Q: What does r2SCAN+rVV10 give for the band of the Al-O stretch of OH bonded to Al (mixed with the Al-O stretch of O bonded to Al, Ga and Zn; the higher in wavenumber of 2 such; one mode per cell) at the reacting site after the step O-AlMe(OiPr)* + H2O → O-Al(OH)(OiPr)* + CH4 (earlier: AlMe2(OiPr) monomer binds at O-H and loses Me as CH4) on amorphous InGaZnO4 with 6.9 OH per nm² (1.2 nm² cell) (remark: one small patch, and a learned potential made the glass; the product may have lower forms)?
A: The mean length of the stretching bonds is 1.704 Å, the Cartesian force constant between the bond's two atoms (along the bond) is 23.3 eV/Å² and the share of the named motion in the band is 50 %.

Task: estimate the rev-vdW-DF2 result for the band of the O-H stretch of hydrogen-bonded OH bonded to Si (one mode per cell) at the reacting site before the step Zr-O-H* + Hf(NMe2)4 → Zr-O-Hf(NMe2)3* + HNMe2 (earlier: ZrCl4 binds at O-H and loses Cl as HCl, then H2O replaces the grafted group's Cl with OH, releasing HCl (three times)) on alpha-cristobalite SiO2 (101) surface carrying 4.9 × 10¹⁴ single silanols/cm² (1.6 nm² per periodic cell).
Answer: mean length of the stretching bonds 0.994 Å

Q: What does r2SCAN+rVV10 give for the band of the O-H stretch of OH bonded to Si (3 modes per cell) at the reacting site after the step O-H* + HfCl4 → O-HfCl3* + HCl on OH-terminated Si(111) (one OH per surface Si atom) (1.2 nm² per periodic cell) (remark: an idealized termination; the product may have lower forms)?
A: The mean length of the stretching bonds is 0.964 Å and the Cartesian force constant between the bond's two atoms (along the bond) is 48.9 eV/Å².

Q: What does rev-vdW-DF2 give for the band of the C-C stretch of CH2 bonded to C and Si (mixed with the rock of CH3 bonded to C; the higher in wavenumber of 2 such; one mode per cell) at the reacting site after the step N-H* + Si(nPr)(OMe)3 → N-Si(nPr)(OMe)2* + MeOH on β-Si3N4(0001) with surface densities of 6.0 nm⁻² for NH2 and 6.0 nm⁻² for NH (1.5 nm² per periodic cell) (remark: the product may have lower forms)?
A: The mean length of the stretching bonds is 1.535 Å.

Q: What does rev-vdW-DF2 give for the band of the symmetric C-H stretch of CH3 bonded to S (one mode per cell) at the reacting site after the step OH* + MeSO3H → O3SMe* + H2O on hydroxylated (-111)-oriented monoclinic HfO2 surface with 2.3 × 10¹⁴ terminal and 2.3 × 10¹⁴ bridging OH per cm² (1.3 nm² per periodic cell) (remark: the product may have lower forms)?
A: The mean length of the stretching bonds is 1.098 Å.

Task: estimate the PBEsol result for the band of the symmetric Ru-C stretch of CH3 bonded to three Ru (one mode per cell) at the reacting site after the step OMe* → O* + CH3* (earlier: OMe is adsorbed alone) on clean Ru(0001) surface (1.0 nm² per periodic cell) (remark: the product may have lower forms).
Answer: mean length of the stretching bonds 2.239 Å

Task: estimate the rev-vdW-DF2 result for the band of the symmetric N-C stretch of CH3 bonded to N (one mode per cell) at the reacting site before the step NMe2* → MeN=CH2* + H* (earlier: NMe2 is adsorbed alone) on clean Mo(110) surface (1.1 nm² per periodic cell).
Answer: mean length of the stretching bonds 1.474 Å